Calculated properties

r²SCAN gives LuPt3B [P4mm] a magnetization M of 0.00 Bohr magnetons per atom.

r²SCAN gives erbium nickel silicide (ErNiSi3) [Cmmm] (remark: 4f moments left out) a magnetization M of 0.00 Bohr magnetons per atom.